Calculated properties

PET-OMat-S (machine-learned potential) predicts that rhombohedral AlC₃Ti₅V [R3m] has a cell volume per atom of 13.0 Å3/atom.
MACE-MPA-0 (machine-learned potential) predicts that cubic Ni₁₁Si₅ [Pm3̄m] has a cell volume per atom of 10.9 Å3/atom.
DFT-HSE06 gives tetragonal CdNa₂Sb₂Sr [P4̄m2] a cell volume per atom of 32.7 Å3/atom.
SevenNet-l3i5 (machine-learned potential) gives triclinic As₂Ga₃In₃N₃P [P1] (at 4.5 GPa) a cell volume per atom of 17.8 Å3/atom.
DFT-HSE06 gives cubic Au₃V [Pm3̄m] a cell volume per atom of 17.5 Å3/atom.
HSEsol gives tetragonal C₂CrN₃Zr₄ [I4mm] (remark: not the ground state; doubtful) a cell volume per atom of 11.6 Å3/atom.
DFT (LDA) gives tetragonal NiRh₂Ti₃ [P4/mmm] a cell volume per atom of 13.6 Å3/atom.
DFT-r2SCAN predicts that tetragonal In₄IrLu₅ [P4/mmm] has a cell volume per atom of 23.6 Å3/atom.
DFT-PBEsol gives trigonal ordered MnHgSe₀.₅Te₁.₅ [P3m1] a cell volume per atom of 31.0 Å3/atom.
DFT-PBEsol predicts that monoclinic ordered CdSnAs₀.₅Sb₁.₅ [C2] has a cell volume per atom of 32.6 Å3/atom.
DFT-PBEsol gives WNi3 [P63/mmc] (+3.6% biaxial strain in the (11-20) plane) a cell volume per atom of 12.1 Å3/atom.
DFT-r2SCAN predicts that rhombohedral CoFe₃Si₄ [R3] ((0001) in-plane biaxial strain of +3.6%) (remark: doubtful) has a cell volume per atom of 11.4 Å3/atom.